Calculated properties

As_Zr in ZrSi2(021) (Si-terminated, site depth 4.3 Å), c shortest, b longest axis (c < a < b) / r2SCAN+rVV10 on rescaled rev-vdW-DF2 geometries (remark: the same calculation in rev-vdW-DF2 missed its lab check on pure metals; reference state: metastable, as a structure with a displaced host atom lies lower) / energy of segregation from the corresponding site 4.6 Å deep to this site (negative if favorable) 0.24 eV
HfN (Fm-3m), Ta on Hf's site at the coherent twin boundary through the cations on (111) / r2SCAN meta-GGA (remark: not checked against measurements; the reference site may not be converged) / E_seg at the site nearest the fault plane, negative for binding -0.090 eV / change in fault energy per 1% of sites, estimated for a dilute random solid solution -1.2 mJ/m²